The complex formed by N on the B site and Si replacing B in h-BN (P63/mmc) (at the measured lattice, charge +1) was studied in r²SCAN (remark: such values missed their lab check, which had only other elements), where its ΔEB(B 1s) relative to the perfect crystal (initial state, mean of 2 atoms 2.2 Å from the defect centre) equals 1.13 eV, its initial-state B 1s BE shift vs. pristine bulk (one atom, 3.0 Å from defect center) equals 1.63 eV, its ΔEB(B 1s) relative to the perfect crystal (initial state, mean of 2 atoms 3.3 Å from the defect centre) equals 0.87 eV, its ΔEB(B 1s) relative to the perfect crystal (initial state, mean of 2 atoms 3.4 Å from the defect centre) equals 0.94 eV, its initial-state B 1s BE shift vs. pristine bulk (one atom, 3.5 Å from defect center) equals 1.64 eV and its initial-state B 1s BE shift vs. pristine bulk (one atom, 3.7 Å from defect center) equals 0.71 eV.